First-principles data

Within r²SCAN, silver tin lead bromide (Ag$_2$SnPbBr$_6$) in Cm (+2% (001) biaxial strain) is found to have an energy relative to the unstrained cell of 1.508 meV/atom and a mean in-plane stress, positive in tension of 0.307 GPa. Within SG4, Cd$_2$Zn$_2$S$_3$Te in R3m (-2% (0001) biaxial strain) is found to have an energy relative to the unstrained cell of 6.449 meV/atom and a mean in-plane stress, positive in tension of -2.058 GPa. Within r²SCAN, chalcopyrite AgInS$_2$ in I$\bar{4}$2d (uniaxially strained by -1% along [100]) is found to have an energy relative to the unstrained cell of 0.187 meV/atom and a uniaxial stress, positive in tension of -0.240 GPa. Within r²SCAN, KAg3ZrSe4 in P-43m (-0.8% uniaxial strain along [110]) is found to have an energy relative to the unstrained cell of 0.016 meV/atom and a uniaxial stress, positive in tension of -0.020 GPa. aluminum zirconium oxide (Al$_2$ZrO$_5$) in Cmcm (-1% (001) biaxial strain) was studied in r²SCAN, where its energy relative to the unstrained cell equals 2.205 meV/atom and its mean in-plane stress, positive in tension equals -3.189 GPa. Within PET-MAD-S 1.6 (machine-learned potential), SiGe in P21 (-3% uniaxial strain along [100], other dimensions held) is found to have an energy relative to the unstrained cell of 10.08 meV/atom and a uniaxial stress, positive in tension of -5.627 GPa. AgIn$_2$PSe$_2$ in I$\bar{4}$m2 (-0.5% (001) biaxial strain) was studied in PET-MAD-S 1.6 (machine-learned potential), where its energy relative to the unstrained cell equals 0.234 meV/atom and its mean in-plane stress, positive in tension equals -0.280 GPa. barium zinc oxide (BaZnO$_2$) in Cmcm (+1% (010) biaxial strain) was studied in PET-OMAD-S+D3(BJ) (machine-learned potential), where its energy relative to the unstrained cell equals 1.585 meV/atom and its mean in-plane stress, positive in tension equals 1.505 GPa.